{"formula": "orthorhombic PtNiSi2", "sg": "Pmc2_1", "case": "(010) biaxial strain, ε = -2%", "xc": "LDA", "d_max from Si to its first coordination shell [Å]": 2.685, "out-of-plane strain ε_⊥ for the (010) orientation [%]": 2.150}